compound; space group; system; method; remark; result
monoclinic WNbS3Se; #6; freestanding sheet, 2 layers; HSE06+D3(BJ); -; near-Fermi-level density of states (DOS, window half-width ≈ 0.2 eV) 0.310 states/eV per atom
tetragonal Ru3Ti5; #123; -; PBEsol; without LO-TO splitting; ω_max(Γ) 341 cm-1
Mg2SiO4; Fd-3m; Cd substituting for Si, 25% Cd; PBEsol+D3(BJ); -; "net spin magnetic moment per cell 1.999 μ_B; largest atomic spin magnetic moment 0.354 μ_B"
Pt4Pd3; Immm; -; r2SCAN+SOC; -; near-Fermi-level density of states (DOS, window half-width ≈ 0.4 eV) 1.450 states/eV per atom
TiMo2Ge6; C222; -; r²SCAN; -; near-Fermi-level density of states (DOS, window half-width ≈ 0.4 eV) 0.378 states/eV per atom
monoclinic CuC4N2H4Cl2; #12; freestanding sheet, 1 layer; HSE06+D3; -; calculated E_gap 3.0 eV
tetragonal Ga2InTe4; #82; -; HSE06; -; near-Fermi-level density of states (DOS, window half-width ≈ 0.4 eV) 0.445 states/eV per atom
tetragonal PuOF; #129; Cl_O, 1 in 8; HISS; -; "net spin magnetic moment per cell 41 μ_B; largest atomic spin magnetic moment 4.402 μ_B"